First-principles data

amorphous ternary oxide containing indium and gallium in a mole ratio of 1 to 2, O atom (of a hydroxyl; neighbours Ga at 1.90 Å (which has 4 O), Ga at 2.15 Å (6 O), In at 2.59 Å (5 O); H at 0.986 Å; 0.99 Å from the defect) at interstitial H (charge +1; as a hydroxyl; nearest metals Ga at 2.3 Å, Ga at 2.7 Å, In at 2.7 Å, Ga at 2.8 Å and Ga at 2.9 Å), broadened by 1 eV, energy scale aligned to the experimental peak of ZnO | LAK with a full core hole on r²SCAN geometries (remark: such values missed their lab check; a learned potential made the glass; includes a lasting rearrangement of the glass) | leading-edge position of the O K-edge XAS at σ_abs = 0.25 Mb: 533.67 eV | centre of gravity of the oxygen K-edge X-ray absorption spectrum over 528–548 eV: 539.70 eV | oxygen K-edge absorption peak energy (1st of 4 peaks): 535.2 eV | energy of the 2nd of 4 maxima in the oxygen K-edge X-ray absorption spectrum: 537.3 eV | E_peak (O K-edge absorption, peak 3 of 4): 539.0 eV | energy position of peak 4 of 4 in the O K-edge X-ray absorption near-edge structure: 540.3 eV
amorphous In-Ga-Zn oxide (In:Ga:Zn = 4:1:1), O atom (neighbours In at 2.12 Å (which has 6 O), In at 2.15 Å (4 O), In at 2.22 Å (6 O), In at 2.33 Å (5 O); 2.38 Å from the defect) at an O vacancy (charge 0; the missing O was bonded to 4 In; nearest metals In at 1.6 Å, In at 1.9 Å, In at 2.0 Å, In at 2.7 Å and In at 3.6 Å), 1 eV broadening, energy scale calibrated to ZnO's measured peak | r²SCAN with a full core hole (remark: such values missed their lab check; a learned potential made the glass) | leading-edge position of the O K-edge XAS at σ_abs = 0.25 Mb: 530.94 eV | centre of gravity of the oxygen K-edge X-ray absorption spectrum over 528–548 eV: 538.19 eV | oxygen K-edge absorption peak energy (1st of 4 peaks): 533.2 eV | energy of the 2nd of 4 maxima in the oxygen K-edge X-ray absorption spectrum: 535.1 eV | E_peak (O K-edge absorption, peak 3 of 4): 539.1 eV | energy position of peak 4 of 4 in the O K-edge X-ray absorption near-edge structure: 544.2 eV
amorphous Ga-Zn oxide (Ga:Zn = 1:2), O atom (neighbours Zn at 1.93 Å (which has 4 O), Zn at 1.95 Å (4 O), Zn at 2.00 Å (4 O), Zn at 2.13 Å (4 O)), defect-free, quenched sample 1, 1 eV broadening, energy scale calibrated to ZnO's measured peak | LAK with a full core hole on r²SCAN geometries (remark: such values missed their lab check; a learned potential made the glass) | leading-edge position of the O K-edge XAS at σ_abs = 0.25 Mb: 531.90 eV | centre of gravity of the oxygen K-edge X-ray absorption spectrum over 528–548 eV: 538.28 eV | oxygen K-edge absorption peak energy (1st of 3 peaks): 533.6 eV | energy of the 2nd of 3 maxima in the oxygen K-edge X-ray absorption spectrum: 537.0 eV | E_peak (O K-edge absorption, peak 3 of 3): 542.3 eV
a-InGaZnO4 at a low density of 5.24 g/cm³, O atom (neighbours Zn at 2.07 Å (which has 4 O), Zn at 2.07 Å (4 O), In at 2.09 Å (4 O), In at 2.21 Å (5 O); 2.73 Å from the defect) at an O vacancy (charge +2; the missing O was bonded to 2 In, 1 Ga and 1 Zn; nearest metals Zn at 1.9 Å, Ga at 2.0 Å, In at 2.3 Å, In at 3.1 Å and In at 3.6 Å), broadened by 1 eV, energy scale aligned to the experimental peak of ZnO | r²SCAN with half a core hole (remark: such values missed their lab check; a learned potential made the glass; includes a lasting rearrangement of the glass) | leading-edge position of the O K-edge XAS at σ_abs = 0.25 Mb: 531.12 eV | centre of gravity of the oxygen K-edge X-ray absorption spectrum over 528–548 eV: 538.77 eV | oxygen K-edge absorption peak energy (1st of 4 peaks): 533.8 eV | energy of the 2nd of 4 maxima in the oxygen K-edge X-ray absorption spectrum: 536.7 eV | E_peak (O K-edge absorption, peak 3 of 4): 542.3 eV | energy position of peak 4 of 4 in the O K-edge X-ray absorption near-edge structure: 545.8 eV
amorphous ternary oxide containing indium and zinc in a mole ratio of 2 to 1, O atom (of a hydroxyl; neighbours In at 2.16 Å (which has 6 O), In at 2.17 Å (5 O), In at 2.33 Å (5 O); H at 0.990 Å; 0.99 Å from the defect) at interstitial H (charge +1; as a hydroxyl; nearest metals In at 2.6 Å, In at 2.6 Å, In at 2.7 Å, Zn at 2.8 Å and Zn at 2.9 Å), broadened by 1 eV, energy scale aligned to the experimental peak of ZnO | LAK with a full core hole on r²SCAN geometries (remark: such values missed their lab check; a learned potential made the glass) | leading-edge position of the O K-edge XAS at σ_abs = 0.25 Mb: 533.81 eV | centre of gravity of the oxygen K-edge X-ray absorption spectrum over 528–548 eV: 539.30 eV | O K-edge NEXAFS peak energy (sole peak): 538.3 eV
amorphous ternary oxide containing indium and zinc in a mole ratio of 1 to 5, O atom (neighbours Zn at 1.87 Å (which has 4 O), Zn at 1.89 Å (4 O), Zn at 1.89 Å (4 O)), quench 1, defect-free, rearranged to lower energy, 1 eV broadening, energies calibrated to expt. ZnO peak | LAK with a full core hole on r²SCAN geometries (remark: such values missed their lab check; a learned potential made the glass) | leading-edge position of the O K-edge XAS at σ_abs = 0.25 Mb: 531.53 eV | centre of gravity of the oxygen K-edge X-ray absorption spectrum over 528–548 eV: 538.78 eV | oxygen K-edge absorption peak energy (1st of 3 peaks): 535.0 eV | energy of the 2nd of 3 maxima in the oxygen K-edge X-ray absorption spectrum: 537.9 eV | E_peak (O K-edge absorption, peak 3 of 3): 545.6 eV
amorphous ternary oxide containing indium and gallium in a mole ratio of 3 to 1, O atom (neighbours Ga at 1.84 Å (which has 4 O), In at 2.09 Å (5 O), In at 2.30 Å (6 O)), non-defective cell, melt-quench realization 8, spectrum broadened by 1 eV, photon energies calibrated using the experimental ZnO peak | r²SCAN with half a core hole (remark: such values missed their lab check; a learned potential made the glass) | leading-edge position of the O K-edge XAS at σ_abs = 0.25 Mb: 531.40 eV | centre of gravity of the oxygen K-edge X-ray absorption spectrum over 528–548 eV: 538.72 eV | oxygen K-edge absorption peak energy (1st of 5 peaks): 533.1 eV | energy of the 2nd of 5 maxima in the oxygen K-edge X-ray absorption spectrum: 534.6 eV | E_peak (O K-edge absorption, peak 3 of 5): 537.0 eV | energy position of peak 4 of 5 in the O K-edge X-ray absorption near-edge structure: 539.6 eV
amorphous multicomponent oxide with In, Ga and Zn cations in a mole ratio of 4:2:3, O atom (of a hydroxyl; neighbours In at 2.15 Å (which has 5 O), In at 2.34 Å (6 O), In at 2.52 Å (5 O); H at 0.978 Å; 0.98 Å from the defect) at interstitial H (charge +1; as a hydroxyl; nearest metals In at 2.6 Å, In at 2.7 Å, In at 2.8 Å, In at 2.9 Å and Ga at 3.1 Å), broadened by 1 eV, energy scale aligned to the experimental peak of ZnO | LAK with a full core hole on r²SCAN geometries (remark: such values missed their lab check; a learned potential made the glass) | leading-edge position of the O K-edge XAS at σ_abs = 0.25 Mb: 533.30 eV | centre of gravity of the oxygen K-edge X-ray absorption spectrum over 528–548 eV: 538.99 eV | oxygen K-edge absorption peak energy (1st of 2 peaks): 535.5 eV | energy of the 2nd of 2 maxima in the oxygen K-edge X-ray absorption spectrum: 547.3 eV
amorphous multicomponent oxide with In, Ga and Zn cations in a mole ratio of 1:4:1, O atom (of a hydroxyl; neighbours Ga at 1.86 Å (which has 4 O), Zn at 2.02 Å (5 O); H at 0.969 Å; 0.97 Å from the defect) at interstitial H (charge +1; as a hydroxyl; nearest metals Ga at 2.3 Å, Zn at 2.5 Å, Ga at 2.5 Å, Ga at 2.5 Å and Zn at 2.8 Å), broadened by 1 eV, energy scale aligned to the experimental peak of ZnO | r²SCAN with a full core hole (remark: such values missed their lab check; a learned potential made the glass) | leading-edge position of the O K-edge XAS at σ_abs = 0.25 Mb: 534.04 eV | centre of gravity of the oxygen K-edge X-ray absorption spectrum over 528–548 eV: 539.52 eV | oxygen K-edge absorption peak energy (1st of 3 peaks): 536.1 eV | energy of the 2nd of 3 maxima in the oxygen K-edge X-ray absorption spectrum: 539.4 eV | E_peak (O K-edge absorption, peak 3 of 3): 543.0 eV
amorphous ternary oxide containing indium and zinc in a mole ratio of 5 to 1, O atom (neighbours In at 2.05 Å (which has 4 O), In at 2.07 Å (5 O), In at 2.11 Å (5 O); 2.75 Å from the defect) at an O vacancy (charge 0; the missing O was bonded to 3 In; nearest metals In at 1.9 Å, In at 2.5 Å, In at 2.5 Å, In at 3.1 Å and In at 3.3 Å), broadened by 1 eV, energy scale aligned to the experimental peak of ZnO | r²SCAN with a full core hole (remark: such values missed their lab check; a learned potential made the glass; it may ionize in a larger cell) | leading-edge position of the O K-edge XAS at σ_abs = 0.25 Mb: 531.50 eV | centre of gravity of the oxygen K-edge X-ray absorption spectrum over 528–548 eV: 538.34 eV | oxygen K-edge absorption peak energy (1st of 4 peaks): 532.9 eV | energy of the 2nd of 4 maxima in the oxygen K-edge X-ray absorption spectrum: 535.9 eV | E_peak (O K-edge absorption, peak 3 of 4): 538.9 eV | energy position of peak 4 of 4 in the O K-edge X-ray absorption near-edge structure: 546.1 eV
amorphous In-Ga-Zn oxide (In:Ga:Zn = 1:3:2), O atom (neighbours Ga at 1.85 Å (which has 4 O), Zn at 1.93 Å (4 O), In at 2.12 Å (4 O); 2.63 Å from the defect) at an O vacancy (charge +2; the missing O was bonded to 2 Ga; nearest metals Ga at 1.6 Å, Ga at 2.7 Å, Zn at 2.8 Å, Ga at 3.1 Å and In at 3.5 Å), 1 eV broadening, energy scale calibrated to ZnO's measured peak | r²SCAN with half a core hole (remark: such values missed their lab check; a learned potential made the glass; includes a lasting rearrangement of the glass) | leading-edge position of the O K-edge XAS at σ_abs = 0.25 Mb: 531.81 eV | centre of gravity of the oxygen K-edge X-ray absorption spectrum over 528–548 eV: 538.69 eV | oxygen K-edge absorption peak energy (1st of 3 peaks): 534.0 eV | energy of the 2nd of 3 maxima in the oxygen K-edge X-ray absorption spectrum: 536.6 eV | E_peak (O K-edge absorption, peak 3 of 3): 542.0 eV
amorphous multicomponent oxide with In, Ga and Zn cations in a mole ratio of 2:3:1, O atom (of those within 4 Å) whose 1s level changes most at an O vacancy (charge 0) | r²SCAN with half a core hole (remark: such values missed their lab check; a learned potential made the glass; some sites may ionize in a larger cell; some sites include a lasting rearrangement of the glass) | mean O K-edge leading-edge position at 0.25 Mb for the 3 sites with 3 In and 1 Zn in the first coordination shell (1 eV broadening, calibrated to the experimental ZnO peak position): 531.08 eV | mean O K-edge leading-edge position at 0.25 Mb for the 5 sites with 1 In and 2 Ga in the first coordination shell (1 eV broadening, calibrated to the experimental ZnO peak position): 531.68 eV | O K-edge onset for O bonded to 1 In + 1 Ga + 1 Zn (σ = 0.25 Mb, 1 eV broadening, calibrated to expt. ZnO peak, avg. of 4 sites): 531.55 eV | E_centroid (O K-edge XAS, 528–548 eV, 1 eV broadening, calibrated to expt. ZnO peak, avg. of 32 sites): 538.71 eV | center of gravity of the O K-edge absorption spectrum between 528 and 548 eV (broadened by 1 eV, calibrated against the measured peak of ZnO, lowest of 32 sites): 538.08 eV | centre of gravity of the oxygen K-edge X-ray absorption from 528 to 548 eV, with 1 eV broadening and the energy scale set by the measured ZnO peak, largest of 32 site values: 539.60 eV
amorphous In-Ga oxide (In:Ga = 1:5), O atom (neighbours Ga at 1.80 Å (which has 4 O), Ga at 1.90 Å (5 O), Ga at 2.10 Å (5 O)), defect-free, quenched sample 4, 1 eV broadening, energy scale calibrated to ZnO's measured peak | r²SCAN with a full core hole (remark: such values missed their lab check; a learned potential made the glass) | leading-edge position of the O K-edge XAS at σ_abs = 0.25 Mb: 532.32 eV | centre of gravity of the oxygen K-edge X-ray absorption spectrum over 528–548 eV: 538.79 eV | oxygen K-edge absorption peak energy (1st of 2 peaks): 534.2 eV | energy of the 2nd of 2 maxima in the oxygen K-edge X-ray absorption spectrum: 538.9 eV
amorphous multicomponent oxide with In, Ga and Zn cations in a mole ratio of 3:1:1, mean spectrum of 8 random O atoms, non-defective cell, melt-quench realization 5, spectrum broadened by 1 eV, photon energies calibrated using the experimental ZnO peak | LAK with a full core hole on r²SCAN geometries (remark: such values missed their lab check; a learned potential made the glass) | leading-edge position of the O K-edge XAS at σ_abs = 0.25 Mb: 531.65 eV | centre of gravity of the oxygen K-edge X-ray absorption spectrum over 528–548 eV: 538.31 eV | oxygen K-edge absorption peak energy (1st of 2 peaks): 534.2 eV | energy of the 2nd of 2 maxima in the oxygen K-edge X-ray absorption spectrum: 537.7 eV
amorphous In-Zn oxide (In:Zn = 1:1), O atom (neighbours In at 2.03 Å (which has 4 O), In at 2.23 Å (5 O), In at 2.30 Å (6 O), In at 2.32 Å (6 O)), defect-free, quenched sample 6, 1 eV broadening, energy scale calibrated to ZnO's measured peak | r²SCAN with a full core hole (remark: such values missed their lab check; a learned potential made the glass) | leading-edge position of the O K-edge XAS at σ_abs = 0.25 Mb: 530.47 eV | centre of gravity of the oxygen K-edge X-ray absorption spectrum over 528–548 eV: 538.29 eV | oxygen K-edge absorption peak energy (1st of 4 peaks): 534.3 eV | energy of the 2nd of 4 maxima in the oxygen K-edge X-ray absorption spectrum: 537.4 eV | E_peak (O K-edge absorption, peak 3 of 4): 540.4 eV | energy position of peak 4 of 4 in the O K-edge X-ray absorption near-edge structure: 544.4 eV
amorphous ternary oxide containing gallium and zinc in a mole ratio of 1 to 5, O atom (neighbours Ga at 1.89 Å (which has 4 O), Zn at 1.96 Å (4 O), Zn at 2.08 Å (5 O), Zn at 2.23 Å (4 O)), non-defective cell, melt-quench realization 3, spectrum broadened by 1 eV, photon energies calibrated using the experimental ZnO peak | LAK with a full core hole on r²SCAN geometries (remark: such values missed their lab check; a learned potential made the glass) | leading-edge position of the O K-edge XAS at σ_abs = 0.25 Mb: 532.28 eV | centre of gravity of the oxygen K-edge X-ray absorption spectrum over 528–548 eV: 538.28 eV | oxygen K-edge absorption peak energy (1st of 2 peaks): 534.7 eV | energy of the 2nd of 2 maxima in the oxygen K-edge X-ray absorption spectrum: 545.1 eV